First-principles data

At the transition-state theory on r²SCAN+rVV10 level, an isolated W adatom on strained Mo(110) (in-plane ε$_{xx}$ = ε$_{yy}$ = −1.5%) (remark: not checked against measurements) shows a single-path hopping rate in the most favourable direction at 25 °C of 1.8 s⁻¹, a single-path hopping rate in the most favourable direction at 100 °C of 450 s⁻¹, a single-path hopping rate in the most favourable direction at 250 °C of 250000 s⁻¹ and a single-path hopping rate in the most favourable direction at 400 °C of 8.1e+06 s⁻¹. According to transition-state theory on PBEsol with r²SCAN+rVV10's prefactor, a single Ru atom adsorbed on a pseudomorphic Nb bilayer on W(110) (remark: not checked against measurements; the added element's arrangement is assumed) has a single-path hopping rate in the most favourable direction at 25 °C of 110000 s⁻¹, a single-path hopping rate in the most favourable direction at 100 °C of 2.9e+06 s⁻¹, a single-path hopping rate in the most favourable direction at 250 °C of 1.2e+08 s⁻¹ and a single-path hopping rate in the most favourable direction at 400 °C of 9.7e+08 s⁻¹. According to transition-state theory on RPBE with r²SCAN+rVV10's prefactor, a single Co adatom on 1 ML pseudomorphic Pt/Ru(0001) (remark: not checked against measurements; the added element's arrangement is assumed) has a single-path hopping rate in the most favourable direction at 25 °C of 6.7e+10 s⁻¹. At the transition-state theory on r²SCAN+rVV10 with PBEsol's prefactor level, a single copper adatom on a pseudomorphic nickel monolayer on copper (111) (remark: not checked against measurements; the added element's arrangement is assumed; only a scale, as the barrier is under 3 kT) shows a single-path hopping rate in the most favourable direction at 25 °C of 1.5e+11 s⁻¹, a single-path hopping rate in the most favourable direction at 100 °C of 2.6e+11 s⁻¹, a single-path hopping rate in the most favourable direction at 250 °C of 4.7e+11 s⁻¹ and a single-path hopping rate in the most favourable direction at 400 °C of 6.5e+11 s⁻¹. According to transition-state theory on r²SCAN+rVV10, a single copper atom on the (100) face of tantalum (remark: this method missed its lab check on barriers) has a single-path hopping rate in the most favourable direction at 25 °C of 0.68 s⁻¹, a single-path hopping rate in the most favourable direction at 100 °C of 240 s⁻¹, a single-path hopping rate in the most favourable direction at 250 °C of 180000 s⁻¹ and a single-path hopping rate in the most favourable direction at 400 °C of 7.4e+06 s⁻¹.